First-principles data

formula, space group, method, magnetic moment [μB/atom]
Ni3SnP2, "Cmc21, no. 36", r2SCAN, 0.00